Simulation summary

Formula, Symmetry, Theory, Result
Al2CoCrIr2V2, "P-4m2, #115", r2SCAN meta-GGA, DOS at EF with SOC 0.38 per eV per atom; cohesive energy per atom with spin-orbit coupling (SOC) 5.29 eV per atom
TiNiPtGa, F-43m, r2SCAN meta-GGA, DOS at EF with SOC 0.77 per eV per atom
Au3Ca2, "Immm, #71", r2SCAN meta-GGA, DOS at EF with SOC 0.38 per eV per atom
Sc3NiIr2, P-3m1, r2SCAN meta-GGA, DOS at EF with SOC 0.48 per eV per atom; cohesive energy per atom with spin-orbit coupling (SOC) 5.80 eV per atom